Calculated properties

Compound; Symmetry; System; Functional; Remark; Result
HfTiNi2Si2; Amm2; -; r2SCAN meta-GGA; -; "lattice constant a 3.614 Å; lattice constant b 3.512 Å; lattice constant c 13.64 Å; density 7.670 g/cm³; mean distance to the nearest neighbour 2.493 Å; shortest distance from Ti to its first shell of neighbours 2.397 Å"
Co1 Cu1 Rh1 Ti1; F-43m, No. 216; -; GGA-PBEsol; -; "density of states within about 0.2 eV of the Fermi level 1.102 states/eV per atom; mean Fermi velocity 2.006 10⁵ m/s; spin polarisation near the Fermi level -46.68 %; shear modulus (Hill average) 56.09 GPa; Young's modulus (Hill average) 154.5 GPa; elastic constant C11 237.7 GPa"
CH4N2Se; Pmc21; -; PBEsol+D3(BJ); -; mean electron mass 1.91 m_e
Co2 Ni1 Ru3; Amm2, No. 38; +4.5% biaxial (100) strain at constant perpendicular cell length; r2SCAN meta-GGA; -; "mean distance to the nearest neighbour 2.594 Å; shortest distance from Ru to its first shell of neighbours 2.593 Å; longest distance from Ru to its first shell of neighbours 2.813 Å"
Mn1 O3 Sr1; R-3c, No. 167; spin polarization neglected; DFT-LDA; doubtful: it includes the strain energy of another functional's geometry; energy relative to the ferromagnetic start 402.7 meV per Mn atom
C₈H₈I₄; P2₁/c, No. 14; -; HSE06+D3(BJ); -; theoretical band gap 3.46 eV
Hf3ScBi2; P-4m2; -; GAM; -; theoretical band gap 0.00 eV
InGa5Al2P2As6; Fmm2; -4.5% biaxial strain in the (001) plane; r2SCAN meta-GGA; -; "longest distance from Ga to its first shell of neighbours 2.417 Å; strain normal to the (001) plane 4.038 %"
Na2 S1 Se3 Sn1 Zn1; Cm, No. 8; -; GGA-PBEsol; -; "shear modulus (Hill average) 10.95 GPa; Young's modulus (Hill average) 29.66 GPa; Poisson's ratio (Hill average) 0.354; longitudinal speed of sound in a polycrystal 3.406 km/s; transverse speed of sound in a polycrystal 1.620 km/s"
Br6 Hg1 Mn1; C2/m, No. 12; -; HSE06 hybrid DFT; -; largest spin moment on one atom 3.619 μB
B5P2AsSb2; R3m; R3m order with 12% unlike pairs; HSE06 hybrid DFT; -; theoretical band gap 1.03 eV
Ba3 Cr1 N3; Cmcm, No. 63; -; r2SCAN meta-GGA; -; density of states within about 0.4 eV of the Fermi level 0.487 states/eV per atom
NbVReMoB4; Amm2; +1% biaxial strain in the (100) plane; r2SCAN meta-GGA; -; "density of states within about 0.4 eV of the Fermi level 0.424 states/eV per atom; energy relative to the unstrained cell 3.842 meV/atom; mean in-plane stress, positive in tension 5.947 GPa"
Cl3 Pu1; P6₃/m, No. 176; -; LDA+U; doubtful; "density of states within about 0.2 eV of the Fermi level 1.096 states/eV per atom; spin polarisation near the Fermi level 100 %"
Nb1 O6 Rb2 Ta1; Imm2, No. 44; sheared by +1.12% between the [010] and [100] axes; HSE06 hybrid DFT; -; theoretical band gap 3.86 eV
C2H12F6N6Ti; C2/m; +2.4% biaxial strain in the (001) plane, other dimensions held; r2SCAN0; -; theoretical band gap 5.79 eV